First-principles data

r²SCAN predicts that the (112) face of Ni<sub>8</sub>Ir<sub>2</sub>Ge in C2/m, monoclinic has a surface energy of 1.99 J/m².
r²SCAN gives LiPd<sub>5</sub>Cu<sub>2</sub> in I4/mmm, tetragonal a formation energy of -0.19 eV per atom.
HSE06 gives Fe<sub>5</sub>Si<sub>3</sub>O<sub>12</sub> in Cc, monoclinic a calculated least direct gap of 2.11 eV.
r2SCAN+U predicts that Li<sub>2</sub>V<sub>3</sub>Si<sub>3</sub>O<sub>10</sub> in C2/c, monoclinic has a formation energy of -2.67 eV per atom.
r2SCAN+U with 3 eV on V gives the (112) face of Mg<sub>8</sub>V<sub>5</sub>O<sub>16</sub> in P1, triclinic (on: cation, u: V 3) (remark: with the H2O split) an adsorption energy of H2O on a metal or metalloid ion of -1.07 eV and an adsorption energy of CO on a metal or metalloid ion less that of H2O of 0.52 eV.
r²SCAN gives the (110) face of MgGa<sub>2</sub>SnN<sub>4</sub> in I-4, tetragonal (remark: may be polar) a surface energy of 2.02 J/m².
HSE06+D3 predicts that Cd<sub>4</sub>OS<sub>3</sub> in Pmn2<sub>1</sub>, orthorhombic has a calculated least direct gap of 1.84 eV, a calculated band gap with spin-orbit coupling of 1.83 eV, a density of 5.30 g/cm³ and an energy above competing phases of 36 meV/atom.
r2SCAN+rVV10 gives K<sub>2</sub>GeBr<sub>4</sub>Cl<sub>2</sub> in I4/mmm, tetragonal a net magnetic moment of 0.00 μB per atom.
r²SCAN predicts that Sc<sub>5</sub>S<sub>7</sub> in C2/m, monoclinic has a density of 3.22 g/cm³, an energy above competing phases of 51 meV/atom, a cohesive energy of 5.56 eV/atom and a states at Fermi level of 0.17 per eV per atom.
r²SCAN gives Ho<sub>2</sub>InSe in P4/nmm, tetragonal (remark: 4f moments left out) a net magnetic moment of 0.00 μB per atom.
r2SCAN+rVV10 predicts that IrAl<sub>31</sub>Bi<sub>16</sub>Sb<sub>16</sub> in C2, monoclinic has a shear modulus of 26 GPa and a Young's modulus of 66 GPa.
r2SCAN+rVV10 gives Sr<sub>5</sub>GeSb<sub>2</sub> in Pnma, orthorhombic a volume of 35.5 Å³ per atom.